DFT results

| Formula | System | Method | Remark | ΔE, separated reactants → adsorbed products, annealed surface [eV] |
|---|---|---|---|---|
| distorted cubic TaN(100), bare | reaction Mo(cht)(CO)3 → MoC10H8O3* (in which its C bonds to the surface's N; Mo(cht)(CO)3 = tricarbonyl(cycloheptatriene)molybdenum), 1.54 nm² cell | rev-vdW-DF2//r2SCAN+rVV10 | not checked against measurements; a structure isn't fully relaxed; its electronic state is in doubt; the ideal slab's distortion is peculiar to this cell | -2.97 |